Calculated properties

With WC, we obtain for pyrite-type PbO$_2$ (+0.5% isotropic strain within the (001) plane) an E$_{strain}$ of 0.365 meV/atom and a mean biaxial stress (tension positive) of 0.866 GPa.